Compound, Space group, Functional, Ratio of the second-largest to the largest principal plasma energy, Planar-surface αs [%], Visible light transmittance of a film 200 nm thick [%], Localized surface plasmon resonance quality factor −ε1/ε2 at 555 nm, Reflectivity R(λ = 555 nm) [%], Reflectance contrast between polarisations at 555 nm [points]
ThCoSn, "P6̄2m, hexagonal", r2SCAN, 0.54, 44, 0.00, 0.00, 53, 3